Simulation summary

fluorite-type AuAl<sub>2</sub>, Na-on-Al substitution, 12.5% Na doping by DFT (r2SCAN) => density of electronic states g(E) within roughly 0.4 eV on either side of the Fermi level 0.321 states/eV per atom
Hf2TiNbN4 in I-4m2 by r²SCAN+SOC => density of electronic states g(E) within roughly 0.4 eV on either side of the Fermi level 0.418 states/eV per atom